## 20 nm Si:As ([As] = 1×10²¹ cm⁻³) on Si:Ga ([Ga] = 1×10¹⁷ cm⁻³) after a 1250 °C/0.006 s anneal
PBEsol results
drive-in: 3.11 nm
sheet resistance: 283 Ω/sq
slope at the junction: 0.307 nm/decade
active dopant at the surface: 22.7 10¹⁹ cm⁻³